formula, space group, case, experimental value, method, remark, result
LaIrGe3, I4mm, "In substituting for Ge (5-fold site), 1 in 15", -, DFT (LDA), -, average DOS within approximately ±0.4 eV of the Fermi level 0.337 states/eV per atom
AlAs, -, "(110) film, about 10 Å thick, with P for the outermost As", -, BLYP+D3(BJ), -, calculated VBM–CBM gap 1.04 eV
tetragonal Zr4HfO10, I4/m, "(100) facet, 8.0 Å film", -, DFT-PBE, -, ionization energy 4.09 eV
rhombohedral InScN2, R-3m, "neutral N vacancy (next to 6 Sc), 32-atom cell, from the pure elements", -, DFT-r2SCAN, -, defect formation energy 4.71 eV
orthorhombic PtCoGeSi, Pmc2_1, "(010) facet, 12.1 Å film", -, PET-OMat-S (machine-learned potential), -, surface energy γ 1.60 J/m^2
monoclinic molybdenum tetraphosphide (MoP4), C2/c, "(001) facet, 8.1 Å film", -, DFT-PBEsol, -, average nearest-neighbor distance 2.218 Å; film thickness (nucleus to nucleus) 6.409 Å; smallest interatomic separation 2.181 Å
trigonal Ni2Pt, P-3m1, "(10-11) facet, 6.4 Å film", -, DFT-PBEsol, -, average nearest-neighbor distance 2.410 Å; film thickness (nucleus to nucleus) 5.004 Å; smallest interatomic separation 2.348 Å
hexagonal MoTaCN, P-6m2, "substitutional B on the C site, 12.5% B", -, DFT-r2SCAN, -, lattice parameter a 2.948 Å; lattice parameter c 11.51 Å; ⟨d⟩ from the doped site to its 6 NNs 2.261 Å; lattice volume change on a per-atom basis 0.625 %
InGaAs2, R3m, "neutral As vacancy (next to 1 Ga and 3 In), 32-atom cell", -, DFT-PBE, -, average outward displacement of the defect's nearest neighbors -0.163 Å; maximum host-atom displacement Δr_max 0.298 Å
rhombohedral GaInS2, R3m, "isolated sheet, 2 layers", -, DFT (LDA), doubtful, E_vac − E_CBM 4.27 eV
monoclinic V3TiO8, P2/m, -, -, DFT-PBEsol, -, magnetization M 0.25 μB/atom
RuNiGe2, P21, "(001) surface, 9.5 Å film", -, DFT-PBE, -, E_vac − E_F 4.32 eV
monoclinic Sn2Ge2SSe3, Pm, "substitutional As on the Se site (site 1 of 3), 8.33% As", -, r²SCAN+rVV10, -, calculated largest energy gap near the Fermi level 0.408 eV; calculated E_LUMO − E_HOMO 0.000 eV
LiOH, P4/nmm, -, "a = 3.55, c = 4.35 Å (tetragonal)", r²SCAN+D3(BJ), doubtful, lattice parameter c 4.115 Å
monoclinic Ni4ReMo, C2/m, "(100) facet, 15.3 Å film", -, DFT-PBE, -, surface energy γ 2.50 J/m^2
trigonal MoWN2, P3m1, -, -, DFT-PBE, -, lowest optical phonon frequency at Γ (imaginary shown as negative) 94.99 cm-1